Computed values

PBE0-D3(BJ)//ωB97X-D3(BJ) predicts that the gas-phase dissociative electron attachment e⁻ + PMe2(OtBu) → PMe2 + OtBu⁻ (remark: not checked against measurements) has a thermochemical onset at 0 K of 1.80 eV. ωB97M-V//ωB97X-D3(BJ) predicts that the gas-phase dissociative ionization e⁻ + NiCl2(SMe2) → NiCl(SMe2) + Cl⁺ + 2 e⁻ (remark: not checked against measurements; the double hybrid and the other functionals disagree) has a thermochemical onset at 0 K of 16.15 eV. PBE0-D3(BJ)//ωB97X-D3(BJ) predicts that the gas-phase dissociative ionization e⁻ + EtCOOH → CH3CHC(O)OH + H⁺ + 2 e⁻ (parent molecule: propionic acid) has a thermochemical onset at 0 K of 17.40 eV. r2SCAN-D4//ωB97X-D3(BJ) gives the gas-phase dissociative ionization e⁻ + ZnCpMe → ZnCp + CH3⁺ + 2 e⁻ (remark: not checked against measurements) a thermochemical onset at 0 K of 13.01 eV.